- MnAu2F8 in P21/c: r2SCAN+U calculated band gap E_g 1.51 eV
- glaserite-type K3YV2O8: HSE06 calculated band gap E_g 4.98 eV
- Hg4OF2 in Fdd2: HSE06 calculated band gap E_g 1.79 eV
- vacancy-ordered double perovskite rubidium hexabromopalladate(IV): HSE06 calculated band gap E_g 1.29 eV
- GdZnON in R-3m: r2SCAN+rVV10 calculated band gap E_g 1.81 eV
- Ca2La2O2S3 in R-3m: HSE06 calculated band gap E_g 3.78 eV
- Cu3InI6 in P-31m: HSE06 calculated band gap E_g 0.08 eV
- LuUO4 in I4/mcm: r2SCAN calculated band gap E_g 1.04 eV